r2SCAN meta-GGA predicts that intermetallic Ba2Sn6Bi (space group P-3m1) has a barium electric field gradient (Vzz) of -3.50 ×10²¹ V/m², a barium electric field gradient (EFG) asymmetry parameter of 0.00, an absolute value of eQV_zz/h at the barium nucleus of 19.9 MHz, a Ba NQR frequency ν_NQR (highest line) of 9.97 MHz, a tin electric field gradient (Vzz) of 10.7 ×10²¹ V/m² and a tin electric field gradient (EFG) asymmetry parameter of 0.35.
HSE06 hybrid DFT gives RbCoNpN3 (space group P-1) a calculated minimum direct band gap of 1.04 eV.
r²SCAN+rVV10 gives GeSb4Te4 (space group P-3m1) an intraband plasma frequency of 0.64 eV, a Fermi velocity vF (rms) of 4.36 ×10⁵ m/s, a ρλ of 568 ×10⁻¹⁶ Ω m², a lowest plasma frequency ωp of 0.35 eV, a maximum Drude plasma frequency of 0.75 eV and a resistivity scaling figure of merit ρλ for the best axis of 427 ×10⁻¹⁶ Ω m².
r2SCAN meta-GGA gives Ti3CoN (space group Cmcm) a cobalt electric field gradient (Vzz) of 5.71 ×10²¹ V/m², a cobalt electric field gradient (EFG) asymmetry parameter of 0.80, an absolute value of eQV_zz/h at the cobalt nucleus of 58.0 MHz, a Co NQR frequency ν_NQR (highest line) of 11.6 MHz, a nitrogen electric field gradient (Vzz) of -0.38 ×10²¹ V/m² and a nitrogen electric field gradient (EFG) asymmetry parameter of 0.61.